Computed values

With rev-vdW-DF2, we obtain for Mo(cyclo[CCHCHCHCHCH]) adsorbed on Mo(321) precovered with 7.2 C atoms per nm² (surface cell area 1.11 nm²) (remark: the surface itself rearranges; the layer rearranges into a higher form than its reference, and a lower one may exist) a longest Mo-C bond length within the adsorbate of 2.64 Å.